First-principles data

Calculations on the Cd_Cu defect in trigonal CuSbF6 in P-31c (1 out of 6) with SOGGA yield a density of states within about 0.4 eV of the Fermi level of 0.201 states/eV per atom.